Crystal, Symmetry, Theory, Result
HfV2Fe9, No. 166, DFT (r2SCAN), mean Bader charge on hafnium atoms 1.62 e; mean Bader charge on vanadium atoms 0.88 e; mean Bader charge on iron atoms -0.38 e
AuSb2As, No. 166, hybrid DFT (HSE06), theoretical E_g^SOC 0.00 eV
BiGaO3, No. 99, r2SCAN with spin–orbit coupling, valence-band spin-splitting energy 15 meV; VB spin-splitting coefficient α 0.32 eV Å; conduction band spin-splitting energy 0.00 meV; spin-splitting coefficient α_CB 0.15 eV Å
Sr4Ca3Ag2, No. 12, DFT (r2SCAN), theoretical bandgap 0.0 eV
Cs2PdSb2, No. 63, r2SCAN+rVV10, elastic modulus c11 26.6 GPa; elastic modulus c12 13.6 GPa; elastic modulus c13 7.4 GPa; elastic modulus c22 28.3 GPa; elastic modulus c23 19.4 GPa; elastic modulus c33 38.4 GPa
Y2RuRhGa, No. 44, DFT (r2SCAN), average QTAIM atomic volume of Y 15.7 Å3; average QTAIM atomic volume of Ru 25.4 Å3; average QTAIM atomic volume of Rh 24.9 Å3; average QTAIM atomic volume of Ga 18.0 Å3
Sc3Pt2, No. 164, DFT (r2SCAN), DOS at E_F with SOC 0.50 per eV per atom; E_coh (SOC) 5.62 eV/atom
Ti15TaO32, No. 115, r2SCAN+U, shear modulus 62.8 GPa; E 170 GPa; Poisson's ratio 0.35; density ρ 4.22 g cm⁻³; bulk modulus B 188 GPa; A_U 0.61
Cu2PSe4, No. 121, DFT (r2SCAN), V_zz at the Se nucleus 41.2 ×10²¹ V/m²; η_Q(Se) 0.19
Na2DyWO4(PO4), No. 73, DFT (r2SCAN), ΔE(VB1–VB2) 0.00 eV
Ce3Ir2B2N3, No. 139, DFT (r2SCAN), bare conduction-electron plasma energy E_p 2.42 eV; minimum unscreened plasma energy over polarizations 1.67 eV; first (lowest) plasmon energy 12.50 eV; solar absorptivity of the opaque material 58 %; T_vis of a 10 nm film 39 %; hyperbolic bandwidth 0.00 eV
Tl2PuI4Br2, No. 12, r2SCAN+rVV10, N_V (300 K) 8.1e+19 cm^-3; spacing between the uppermost valence band and the next one of like spin 0.07 eV; absolute energy difference between the majority- and minority-spin VBMs 0.15 eV